DFT results

Crystal & Symmetry & Case & Functional & Electronic DOS in a window of about ±0.4 eV centered on the Fermi energy [states/eV per atom] \\
\hline
La$_6$AsP$_2$Te$_3$ & No. 2 & neutral P interstitial (P$_{i}$), calculated in a cell of 36 atoms & r²SCAN+SOC & 0.404 \\